amorphous InGaZnO4, O atom (neighbours Ga at 1.85 Å (which has 4 O), Ga at 1.89 Å (4 O), Zn at 1.93 Å (4 O)), no defects, quench #5, broadening = 1 eV, energy calibrated to expt. ZnO peak by r2SCAN with half a core hole (remark: such values missed their lab check; a learned potential made the glass) -> onset of the O K-edge absorption (where the cross-section reaches 0.25 Mb) 532.78 eV, centroid of the O K-edge absorption (over 528 to 548 eV) 538.81 eV, peak energy of the O K-edge absorption (the only peak) 535.9 eV